At the PBE level, a NiPtSi2(100) slab [Pmn21, No. 31] (3.5 Å thick) shows a vacuum work function of 4.69 eV.
At the PBE level, silica (SiO2) [P-1, No. 2] shows a computed widest DOS gap near the Fermi level EF of 5.613 eV and a computed HOMO-LUMO gap of 5.613 eV. Experimentally, SiO2 (amorphous, fused silica) has a band gap of 9.0 eV (298 K).
At the MACE-MPA-0 (machine-learned potential) level, a CoGeNiSi(010) slab [Pmc21, No. 26] (11.8 Å thick) shows an E_surf of 1.97 J m⁻².
At the PBE+D3 level, the (0001) surface of beta-Si3N4 [P63/m] (7.3 Å film) shows a conduction band minimum below the vacuum level of 3.90 eV. As measured, Si3N4 (amorphous) has an electron affinity of 2 eV.
At the PBEsol level, neutral F at an interstitial site in rutile-type ruthenium dioxide (24 atoms/cell) shows a DOS within ~0.4 eV of EF of 0.630 states/eV per atom.
At the HSE06 level, a sheet of SnPtSe4 [P2/c] (1 layer) shows a computed band-gap energy of 2.06 eV.
According to vdW-DF2, the (010) surface of TaVO5 [P21/m] (9.3 Å film) (remark: doubtful: it includes the strain energy of another functional's geometry) has an E_surf of 0.66 J m⁻².
According to PBE+D3, ordered Al0.625In0.375P0.25As0.25Sb0.5 [Cm, No. 8] has an orientationally averaged effective hole mass (harmonic average) of 0.167 m0 and a ΔE_mix vs. Pm In4PAsSb2 and Pm Al4PAsSb2 of 24.59 meV atom⁻¹.
At the GFN1-xTB (tight binding) level, AlAs2Ga4InP4 [Cm, No. 8] shows a cell volume per atom of 22.9 Å³ per atom.
At the PBEsol level, a (0001) slab of heazlewoodite (nickel subsulfide) (4.7 Å thick) shows an E_surf of 1.54 J m⁻².
At the LDA level, a (110) film of RuSc (thickness of about 9 Å, with substitution of the outermost Sc by Zr) (remark: doubtful: the average over energy may be far from the value at the Fermi level itself, and can even change the other way) shows a DOS within ~0.2 eV of EF of 1.006 states/eV per atom.
According to PET-MAD-S 1.6 (machine-learned potential), Ta substituting for Sc in B2 AlSc [Pm-3m, No. 221] (1 out of 16) has a ΔE_sub of 1.26 eV.
At the PBE level, a MoNbPd2Si2(100) slab [Pmn21, No. 31] (7.4 Å thick) shows a vacuum work function of 4.45 eV.
At the HSE06 level, Ge2S5SbSc [P3m1, No. 156] shows a computed min. direct gap of 1.095 eV.
At the PBE+rVV10L level, a neutral Zn vacancy (site 1 of 2) in CdZn2O3 [P63mc] (48-atom cell) (remark: doubtful: the moment doesn't fit the electron count, so bands are partly filled on this k-mesh) shows a computed HOMO-LUMO gap of 0.000 eV.
According to PW91, SnGeTe2 [P4/mmm] has a computed band-gap energy of 0.00 eV.